We ran SOGGA on Al₄AsSb₃ (R-3m) and found that its formation energy is 0.0 eV/atom.
We ran r²SCAN on AgGa₂LaZn (I-4m2) and found that its formation energy is -0.5 eV/atom.
When Al₃GeSr₂ (Pmm2) is calculated with PET-OMat-S (machine-learned potential), the formation energy is -0.4 eV/atom.
We ran HSE06+D3(BJ) on AlInS₃ (Cmc2₁) and found that its formation energy is -1.1 eV/atom.
When Hg₃Te₅Zn₂ (Imm2) is calculated with PET-MAD-S 1.6 (machine-learned potential), the formation energy is -0.4 eV/atom.
We ran r²SCAN on BeSTe₃Zn₃ (R3m) and found that its formation energy is -0.6 eV/atom.
We ran GGA-PBEsol on Ca₄Cl₅F₃ (Pm) and found that its formation energy is -3.0 eV/atom.
When MgPb₄S₃Se₂ (I4mm) is calculated with GGA-PBEsol, the formation energy is -0.7 eV/atom.
When Pb6CdSe7 (I4/mmm) is calculated with GGA-PBEsol, the formation energy is -0.5 eV/atom.
When BaP₂ (I4₁/amd) is calculated with GGA-PBEsol, the formation energy is -0.8 eV/atom.
When HgMg3Se3Te (P3m1) is calculated with r²SCAN, the formation energy is -1.1 eV/atom.
We ran HSE06 on GeSi₃Sn (R3m) (remark: doubtful: it includes the strain energy of another functional's geometry) and found that its formation energy is 0.1 eV/atom.
We ran GGA-PBEsol on Br₆TlV (C2/m) and found that its formation energy is -0.8 eV/atom.
When Au₂CoO₂S₂Sr₂ (I4/mmm) is calculated with r²SCAN, the formation energy is -1.4 eV/atom.
When NaLi2AuI4 (I-42m) is calculated with WC, the formation energy is -1.1 eV/atom.
We ran r²SCAN on BaAl2ZrO6 (P-3m1) and found that its formation energy is -3.1 eV/atom.